Task: estimate the r²SCAN result for In3Ge2 in R-3m.
Answer: volume 26.6 Å³ per atom

Task: estimate the r²SCAN result for Y10TiB16O3 in P-3m1.
Answer: bulk modulus B 171 GPa

Task: estimate the r²SCAN result for CrN (chromium nitride) in F-43m.
Answer: formation enthalpy -0.67 eV per atom
Measurements on CrN (Fm-3m) find a formation enthalpy of -125 kJ/mol (298 K).

Q: What does r²SCAN give for Co2NiSi in I-4m2?
A: The bulk modulus B is 217 GPa.

Q: What does r²SCAN+U give for Ni3HfO5 in P2_1/c?
A: The formation enthalpy is -2.08 eV per atom.

Task: estimate the r²SCAN result for Zr2RuO6 in Pca21.
Answer: volume 11.4 Å³ per atom

Q: What does r²SCAN give for CaSn3 in Pm-3m?
A: The density is 6.18 g/cc, the signed distance to the hull of all other phases (positive above) is 53 meV per atom, the cohesive energy of the solid is 3.32 eV per atom and the D(EF) is 0.24 per eV per atom.
Experiment gives it a density of 5.989 g/cm³ (298 K).

Q: What does r²SCAN+rVV10 give for BiInTe2 in R-3m?
A: The density is 7.33 g/cc, the signed distance to the hull of all other phases (positive above) is 46 meV per atom and the cohesive energy of the solid is 2.84 eV per atom.